| Crystal | System | Method | Remark | Result |
|---|---|---|---|---|
| the reaction H2* → 2 H* on Ru(0001) precovered with 7.9 O per nm² | 1.02 nm² cell | harmonic transition-state theory on RPBE//rev-vdW-DF2 | - | log10 of the forward rate constant in s⁻¹ (200 °C) 11.6; log10 of the forward rate constant in s⁻¹ (300 °C) 11.8; log10 of the forward rate constant in s⁻¹ (400 °C) 12.0; log10 of the backward rate constant in s⁻¹ (300 °C, per site at unit coverages) 11.4; log10 of the reaction probability per collision from the gas (300 °C, if the layer doesn't block it) -2.2 |
| elementary step CH3NCH2* + O* → CH3NCH* + OH* on Mo(111) | - | harmonic transition-state theory on optB88-vdW//rev-vdW-DF2 | the same calculation in rev-vdW-DF2 missed its lab check on barriers | log10 of the forward rate constant in s⁻¹ (200 °C, per site at unit coverages) 3.1; log10 of the forward rate constant in s⁻¹ (300 °C, per site at unit coverages) 4.8; log10 of the forward rate constant in s⁻¹ (400 °C, per site at unit coverages) 6.1; log10 of the backward rate constant in s⁻¹ (300 °C, per site at unit coverages) 8.5 |
| elementary step CH3CCCCH2* → CH3CC* + CH2C* on RhAl(110) with mixed Al/Rh termination | - | harmonic transition-state theory on rev-vdW-DF2 | this method missed its lab check on barriers | log10 of the forward rate constant in s⁻¹ (200 °C) -0.5; log10 of the forward rate constant in s⁻¹ (300 °C) 2.0; log10 of the forward rate constant in s⁻¹ (400 °C) 3.7; log10 of the backward rate constant in s⁻¹ (300 °C, per site at unit coverages) 4.3 |
| elementary step RhH(PF3)* + * → Rh(PF3)* + H* on Rh(111) | - | harmonic transition-state theory on optB88-vdW//rev-vdW-DF2 | the same calculation in rev-vdW-DF2 missed its lab check on barriers; a ligand is bound by another atom than usual | log10 of the forward rate constant in s⁻¹ (200 °C) 11.3; log10 of the forward rate constant in s⁻¹ (300 °C) 11.7; log10 of the forward rate constant in s⁻¹ (400 °C) 12.0 |
| elementary step CCHCH(C)O* + * → CCHO* + CHC* on Ir(211) | - | harmonic transition-state theory on RPBE//rev-vdW-DF2 | - | log10 of the forward rate constant in s⁻¹ (200 °C) 8.1; log10 of the forward rate constant in s⁻¹ (300 °C) 9.1; log10 of the forward rate constant in s⁻¹ (400 °C) 9.9; log10 of the backward rate constant in s⁻¹ (300 °C, per site at unit coverages) -2.4 |
| reaction Ti(CH3CH(CH3)O)(CH3C(CH3)O)* → Ti(CH3CH(CH3)O)* + CH3C(CH3)O* on Si-terminated C54-TiSi2(111) | - | harmonic transition-state theory on RPBE//rev-vdW-DF2 | the barrier may be too low, as DFT didn't follow the whole path | log10 of the forward rate constant in s⁻¹ (200 °C) 5.1; log10 of the forward rate constant in s⁻¹ (300 °C) 6.6; log10 of the forward rate constant in s⁻¹ (400 °C) 7.6; log10 of the backward rate constant in s⁻¹ (300 °C, per site at unit coverages) 9.0 |
| Al(N(CH3)2)3Br* → Al(N(CH3)2)2Br* + N(CH3)2* on the Al-terminated Al3Ti(110) surface | - | harmonic transition-state theory on r²SCAN+rVV10//rev-vdW-DF2 | the same calculation in rev-vdW-DF2 missed its lab check on barriers | log10 of the forward rate constant in s⁻¹ (200 °C) 8.5; log10 of the forward rate constant in s⁻¹ (300 °C) 9.3; log10 of the forward rate constant in s⁻¹ (400 °C) 9.9; log10 of the backward rate constant in s⁻¹ (300 °C, per site at unit coverages) -0.7 |
| the reaction CH3CH(CH3)NC(CH2)NCH(CH3)CH3* → CH3CH(CH3)NCCH2* + CH3CH(CH3)N* on Si-terminated CoSi2(111) | - | harmonic transition-state theory on rev-vdW-DF2 | this method missed its lab check on barriers | log10 of the forward rate constant in s⁻¹ (200 °C) 4.7; log10 of the forward rate constant in s⁻¹ (300 °C) 6.3; log10 of the forward rate constant in s⁻¹ (400 °C) 7.5; log10 of the backward rate constant in s⁻¹ (300 °C, per site at unit coverages) 4.0 |
| reaction H2* + Cl* → HCl* + H* on Al-terminated RuAl(100) | - | harmonic transition-state theory on r²SCAN+rVV10//rev-vdW-DF2 | the same calculation in rev-vdW-DF2 missed its lab check on barriers; probably too high; only an estimate, as no saddle converged | log10 of the forward rate constant in s⁻¹ (200 °C, per site at unit coverages) -5.8; log10 of the forward rate constant in s⁻¹ (300 °C, per site at unit coverages) -2.9; log10 of the forward rate constant in s⁻¹ (400 °C, per site at unit coverages) -0.8 |
| AlBr2* -> AlBr* + Br* on γ-TiAl(110) with Al termination | - | harmonic transition-state theory on rev-vdW-DF2 | this method missed its lab check on barriers | log10 of the forward rate constant in s⁻¹ (200 °C) 9.4; log10 of the forward rate constant in s⁻¹ (300 °C) 9.9; log10 of the forward rate constant in s⁻¹ (400 °C) 10.3; log10 of the backward rate constant in s⁻¹ (300 °C, per site at unit coverages) 11.6 |
| dissociation of adsorbed SiBrCl3 into SiCl3* and Br* on Si-terminated Mo3Si(110) | - | harmonic transition-state theory on optB88-vdW//rev-vdW-DF2 | the same calculation in rev-vdW-DF2 missed its lab check on barriers; an adsorbed state has a lower form, perhaps behind a barrier; DFT didn't follow the whole path | log10 of the forward rate constant in s⁻¹ (200 °C) 10.1; log10 of the forward rate constant in s⁻¹ (300 °C) 10.5; log10 of the forward rate constant in s⁻¹ (400 °C) 10.8 |
| reaction Cu(hfac)2* → Cu(hfac)* + hfac* on Cu(111) | hfac: hexafluoroacetylacetonate | harmonic transition-state theory on optB88-vdW//rev-vdW-DF2 | the same calculation in rev-vdW-DF2 missed its lab check on barriers | log10 of the forward rate constant in s⁻¹ (200 °C) 11.6; log10 of the forward rate constant in s⁻¹ (300 °C) 11.8; log10 of the forward rate constant in s⁻¹ (400 °C) 11.9; log10 of the backward rate constant in s⁻¹ (300 °C, per site at unit coverages) 12.9; log10 of the reaction probability per collision from the gas (300 °C) 0.0 |
| decomposition of surface-bound Ta(CH3NCH2) to Ta* and CH3NCH2* on Si-terminated TaSi2 (10-12) | - | harmonic transition-state theory on optB88-vdW//rev-vdW-DF2 | the same calculation in rev-vdW-DF2 missed its lab check on barriers | log10 of the forward rate constant in s⁻¹ (200 °C) -6.5; log10 of the forward rate constant in s⁻¹ (300 °C) -3.2; log10 of the forward rate constant in s⁻¹ (400 °C) -0.9; log10 of the backward rate constant in s⁻¹ (300 °C, per site at unit coverages) 4.4 |
| the reaction HBr* + O* → OH* + Br* on Si-terminated hexagonal MoSi2(10-11) | - | harmonic transition-state theory on RPBE//rev-vdW-DF2 | - | log10 of the forward rate constant in s⁻¹ (200 °C, per site at unit coverages) 10.1; log10 of the forward rate constant in s⁻¹ (300 °C, per site at unit coverages) 10.4; log10 of the forward rate constant in s⁻¹ (400 °C, per site at unit coverages) 10.7 |
| Ti(NH2)F3*-to-Ti(HF)(NH)F2* step over the N/Ti-terminated TiN(100) facet | - | harmonic transition-state theory on r²SCAN+rVV10//rev-vdW-DF2 | the same calculation in rev-vdW-DF2 missed its lab check on barriers | log10 of the forward rate constant in s⁻¹ (200 °C) -16.6; log10 of the forward rate constant in s⁻¹ (300 °C) -11.1; log10 of the forward rate constant in s⁻¹ (400 °C) -7.2; log10 of the backward rate constant in s⁻¹ (300 °C) 10.5 |
| the reaction CH3C(CH)OH* → CH3C(CH)O* + H* on Ni/Si-terminated NiSi(111) | - | harmonic transition-state theory on r²SCAN+rVV10//rev-vdW-DF2 | the same calculation in rev-vdW-DF2 missed its lab check on barriers | log10 of the forward rate constant in s⁻¹ (200 °C) 7.6; log10 of the forward rate constant in s⁻¹ (300 °C) 8.5; log10 of the forward rate constant in s⁻¹ (400 °C) 9.1; log10 of the backward rate constant in s⁻¹ (300 °C, per site at unit coverages) -4.6 |
| elementary step SiH2Cl* + * → SiH2* + Cl* on W(110) | - | harmonic transition-state theory on optB88-vdW//rev-vdW-DF2 | the same calculation in rev-vdW-DF2 missed its lab check on barriers | log10 of the forward rate constant in s⁻¹ (200 °C) 9.9; log10 of the forward rate constant in s⁻¹ (300 °C) 10.5; log10 of the forward rate constant in s⁻¹ (400 °C) 10.8; log10 of the backward rate constant in s⁻¹ (300 °C, per site at unit coverages) 3.3 |